Simulation summary

Formula, Space group, Method, Formation energy [eV/atom], experiment
tetragonal Au4 In1 La5, P4/mmm, DFT (r2SCAN), -0.80, -
monoclinic Co2 Rh1 Se12 Ta4, C2/m, r2SCAN+rVV10, -0.76, -
Ag2AuZn, P4/mmm, DFT (r2SCAN), -0.09, -
monoclinic C2 Ce1 Li1 N4, P21/m, DFT (r2SCAN), -0.85, -
hexagonal Cu1 Sc1 Sn1, P63mc, DFT (r2SCAN), -0.59, -
orthorhombic Ag1 Ca6 Pd2, Immm, DFT (r2SCAN), -0.41, -
monoclinic Co1 O6 Po1 Ra1, C2, r2SCAN+U, -1.42, -
cubic Br6 Cs2 Ga1 In1, Fm-3m, r2SCAN+rVV10, -1.39, -
hexagonal Au12 Mn1 Zn3, P-6m2, DFT (r2SCAN), -0.14, -
tetragonal As1 Bi1 La1 Pd2, P4/nmm, DFT (r2SCAN), -0.86, -
rhombohedral Cs4 Ho1 Pm3 S8, R-3m, r2SCAN+rVV10, -2.15, -
monoclinic C9H14O5, P21, r2SCAN+rVV10, -0.43, -
orthorhombic Al1 In1 Rb2 Se4, Fddd, r2SCAN+rVV10, -1.16, -
orthorhombic In2 S3, Fddd, DFT (r2SCAN), -0.73, In2 S3 (I41/amd): formation enthalpy -85 kcal/mol (298 K)
monoclinic Co1 Cr1 Si2, P21, DFT (r2SCAN), -0.27, -
monoclinic Bi1 Ge1 O4 Rb1, P21/m, DFT (r2SCAN), -1.67, -
rhombohedral Np1 Rb3 S8 Tm3, R-3m, r2SCAN+rVV10, -2.12, -
monoclinic As2 Au4 Ba1, C2/m, r2SCAN+rVV10, -0.34, -
Mn6Fe2Co, P21/m, DFT (r2SCAN), 0.06, -
monoclinic Cs1 O3 Rb1 Ti1, C2/c, DFT (r2SCAN), -2.58, -
orthorhombic Ge1 Pd1 Te1, Pca21, DFT (r2SCAN), -0.31, -
triclinic Co1 Sc1 Zn3, P-1, DFT (r2SCAN), -0.19, -
olivine-type NaLuSiO4, -, DFT (r2SCAN), -3.20, -
rhombohedral Co3 Hf2 Ni1, R-3m, DFT (r2SCAN), -0.32, -